Calculations on As substituting for Te in Au3NbTe4 in P-43m (1 in 16) with GGA-PBEsol (remark: doubtful) yield a substitution energy of 0.62 eV. With rigid-ion Morse (force field), we obtain for the (001) surface of LiScSi2O6 in C2/c (10.1 Å film) a surface energy of 1.77 J/m2. With r²SCAN, we obtain for the (010) surface of MnNi5 in Cmmm (d_slab = 20.9 Å) a surface energy of 2.53 J/m2. Calculations on a neutral B interstitial in NpAl3 in Pm-3m (32-atom cell, Al-rich) with PET-OMat-S (machine-learned potential) (remark: not the ground state) yield a formation energy of 0.59 eV. Calculations on Pd-site Ni (Ni_Pd) (12-fold site) in Pd5AgSi in P4/mmm (on 1 of 20 sublattice sites) with r²SCAN yield a substitution energy of 0.92 eV. With GGA-PBEsol, we obtain for AlFeNi2C in P4/mmm a lattice constant a of 3.734 Å, a lattice constant c of 3.681 Å, a density of 6.865 g/cm³, a mean distance to the nearest neighbour of 2.007 Å and a mean distance from Al to its 12 nearest neighbours of 2.628 Å. Calculations on the (001) surface of Cr2As in P4/nmm (d_slab = 12.4 Å) with r²SCAN yield a magnetic moment of 1.84 μB/atom. With r²SCAN, we obtain for neutral Pt on the Mg site (Pt_Mg) (next to 4 Mg and 8 Pt) in Mg3Pt4Zn in I4/mmm (vs. pure elements, 32 atoms/cell) (remark: doubtful) a formation energy of 1.23 eV. With HISS, we obtain for Rh-site Ru (Ru_Rh) in V5RhSi2 in P-4m2 (on 1 of 4 sublattice sites) a density of states within about 0.4 eV of the Fermi level of 0.426 states/eV per atom. With HSEsol, we obtain for the (11-20) surface of Hf4InC2Sb in P-6m2 (d_slab = 8.3 Å) a work function of 3.73 eV. With MS-PBEl, we obtain for the (010) surface of CdZnSeTe in Cc (d_slab = 17.2 Å) an electron affinity of 3.91 eV. With GGA-PBEsol, we obtain for Nb4CuGaC2 in P-6m2 (remark: without LO-TO splitting) a highest zone-center phonon of 653 cm-1. With r²SCAN, we obtain for Zr3Co in Cmcm a density of states within about 0.4 eV of the Fermi level of 1.139 states/eV per atom. With r²SCAN, we obtain for the (10-11) surface of Ni3Sn2 in R-3m (d_slab = 4.4 Å) a surface energy of 1.21 J/m2. With SevenNet-l3i5+D3(BJ) (machine-learned potential), we obtain for elpasolite cesium sodium lanthanum chloride a volume of 33.0 Å³/atom. Calculations on the (101) surface of NdCoAsO in P4/nmm (d_slab = 3.5 Å) with PBEsol+DMFT yield a largest lasting moment of a d shell in the paramagnet of 0.189 μB, a largest instantaneous moment of a d shell of 1.420 μB and a mass enhancement of the quasiparticles of 1.514.